Within PBEsol0, SnPb3O6 in R-3 (under 3 GPa pressure) is found to have a calculated smallest direct gap of 3.611 eV.

Within TPSSh, BaSb2Al2O7 in R32 (+2.4% [11-20] uniaxial strain, lateral dimensions fixed) is found to have a calculated smallest direct gap of 4.416 eV.

Within DFT (r2SCAN), Al6GaBN8 in P-4m2 is found to have a calculated smallest direct gap of 3.834 eV.

B2CSe in I-42d (lattice fixed to that of B2CS) was studied in HSEsol, where its calculated smallest direct gap equals 1.427 eV.